Calculated properties

When orthorhombic SmVO3 (space group Pnma, orthorhombic) is calculated with r2SCAN+U, the volume increase of the Li-filled structure relative to the unfilled host is 13.5 %, the mean lithium intercalation potential is -0.01 V, the energy above the convex hull of competing phases when fully loaded with lithium is 153 meV atom⁻¹, the lithium uptake in atoms per formula unit is 1, the avg. E_bind per interstitial Li atom is -0.01 eV and the interstitial lithium storage capacity is 105 mAh/g.

When Ti2V4O9 (space group P-3c1) is calculated with r2SCAN meta-GGA, the volume increase of the Li-filled structure relative to the unfilled host is 5.1 %, the mean lithium intercalation potential is 0.98 V, the avg. E_bind per interstitial Li atom is 0.98 eV, the lithium uptake in atoms per formula unit is 2 and the energy above the convex hull of competing phases when fully loaded with lithium is 42 meV atom⁻¹.

We ran r2SCAN+U on monoclinic Mn2O(BO3) (space group P21/c, monoclinic) and found that its volume increase of the Li-filled structure relative to the unfilled host is 25.2 %, its mean lithium intercalation potential is 1.77 V, its energy above the convex hull of competing phases when fully loaded with lithium is 82 meV atom⁻¹, its lithium uptake in atoms per formula unit is 1 and its avg. E_bind per interstitial Li atom is 1.77 eV.

We ran r2SCAN+U on hexagonal Mg2Mo3O8 (space group P63mc, hexagonal) and found that its volume increase of the Li-filled structure relative to the unfilled host is 11.2 %, its mean lithium intercalation potential is 2.50 V, its energy above the convex hull of competing phases when fully loaded with lithium is 35 meV atom⁻¹, its lithium uptake in atoms per formula unit is 1 and its avg. E_bind per interstitial Li atom is 2.50 eV.

When murdochite-type Ni6MnO8 is calculated with r2SCAN+U, the volume increase of the Li-filled structure relative to the unfilled host is 1.0 %, the mean lithium intercalation potential is 2.67 V, the energy above the convex hull of competing phases when fully loaded with lithium is 16 meV atom⁻¹ and the avg. E_bind per interstitial Li atom is 2.67 eV.

We ran r2SCAN+U on Magnéli phase V5O9 (space group P-1) and found that its volume increase of the Li-filled structure relative to the unfilled host is 2.8 %, its mean lithium intercalation potential is 1.99 V, its energy above the convex hull of competing phases when fully loaded with lithium is 54 meV atom⁻¹, its lithium uptake in atoms per formula unit is 1 and its avg. E_bind per interstitial Li atom is 1.99 eV.